AgAu3In8 (space group Pm-3m, #221) was studied in DFT (PBEsol), where its DOS near E_F (about ±0.4 eV) equals 0.330 states/eV per atom, its largest normal-mode wavenumber at the simulation cell's Brillouin-zone center equals 151.2 cm^-1 and its energy relative to the composition-weighted average of AuIn2 and AgIn2 in their Fm-3m forms equals 0.482 meV per atom.
Within WC, RhNiMg2 (space group P4/mmm, #123) is found to have a DOS near E_F (about ±0.4 eV) of 0.518 states/eV per atom.
Within r2SCAN+SOC, La6Zn4AlGa (space group I4/mmm, #139) is found to have a DOS near E_F (about ±0.4 eV) of 0.870 states/eV per atom.
Within HSE12s, YCl (space group C2/m, #12) is found to have a DOS near E_F (about ±0.4 eV) of 1.017 states/eV per atom.